First-principles data

When tantalum niobium titanium carbide (Ta3NbTi2C6) (#156) is calculated with DFT-PBEsol (remark: without LO-TO splitting), the highest optical phonon frequency at Γ is 713 cm^-1.
When Al3B4N7 (R3m) is calculated with PET-OMat-S (machine-learned potential) (remark: without LO-TO splitting), the highest optical phonon frequency at Γ is 1182 cm^-1.
When indium aluminum oxide (In6Al2O) (#225) is calculated with hybrid DFT (HSE06) (remark: without LO-TO splitting), the highest optical phonon frequency at Γ is 180 cm^-1.
We ran DFT (r2SCAN) on magnesium cadmium mercury telluride (MgCd2HgTe4) (#6) (at 2 GPa) (remark: without LO-TO splitting) and found that its highest optical phonon frequency at Γ is 267 cm^-1.